We ran optB88-vdW//r2SCAN+rVV10 on the reaction Hf(NMe2)4 → C8H23HfN4* + H* (by C-H scission; Hf(NMe2)4 = tetrakis(dimethylamido)hafnium) at a full inhibitor layer of methanethiol (bound by MeSH → CH3S* + ½ H2; 6.1 per nm²), less one molecule per cell, on clean Cu(111) (cell footprint 1.48 nm²) (remark: not checked against measurements; a product has no bond to the surface, and might desorb; the inhibitors move aside, over an unknown barrier) and found that its reaction energy from the separated reactants to the adsorbed products is -0.12 eV. When the reaction O-H* + SiMe(NMe2)3 → O-SiMe(NMe2)2* + HNMe2 (SiMe(NMe2)3 = tris(dimethylamino)(methyl)silane) on amorphous SiO<sub>2</sub> surface with an OH density of 4.1 nm⁻² (at a gas pressure of 10 Pa, in a 1.45 nm² simulation cell) is calculated with transition-state theory on rev-vdW-DF2//r2SCAN+rVV10 (remark: this method missed its lab check on sticking probabilities; one patch of a glass that a learned potential made; the slab has a lower form), the log₁₀ of the net reaction rate per surface site (s⁻¹) at 150 °C, side reactions ignored is -1.4, the log₁₀ of the net reaction rate per surface site (s⁻¹) at 250 °C, side reactions ignored is -2.0, the log₁₀ of the net reaction rate per surface site (s⁻¹) at 350 °C, side reactions ignored is -2.3 and the log₁₀ of the net reaction rate per surface site (s⁻¹) at 450 °C, side reactions ignored is -2.6. We ran optB88-vdW//rev-vdW-DF2 on Ni(PF<sub>3</sub>)<sub>4</sub>(g) + SiH<sub>4</sub>(g) → NiSi(s) + 4 PF<sub>3</sub>(g) + 2 H<sub>2</sub>(g) (remark: this method missed its lab check, putting depositions too far uphill) and found that its ΔE<sub>rxn</sub> (electronic) is 0.86 eV, its reaction free energy ΔG(T = 200 °C, p<sub>i</sub> = 1 bar for each gas) is -2.16 eV, its reaction free energy ΔG(T = 300 °C, p<sub>i</sub> = 1 bar for each gas) is -2.72 eV and its reaction free energy ΔG(T = 400 °C, p<sub>i</sub> = 1 bar for each gas) is -3.28 eV. We ran r2SCAN+rVV10 on originally adsorbate-free amorphous InGaZnO<sub>4</sub> following an uptake of 7.7 HF per nm² (simulation cell with a 1.16 nm² cross-section parallel to the surface) (remark: a rebuilt layer, which a real surface needn't reach; from a provisional projection; one patch of a glass that a learned potential made) and found that its mean F-Zn ICOHP (added F bonded to 1 Ga and 1 Zn) is -1.14 eV, its mean F-Zn bond order ICOBI (added F bonded to 1 Ga and 1 Zn) is 0.12, its mean F-Ga ICOHP (added F bonded to 1 Ga and 1 Zn) is -5.54 eV and its mean F-Ga bond order ICOBI (added F bonded to 1 Ga and 1 Zn) is 0.47.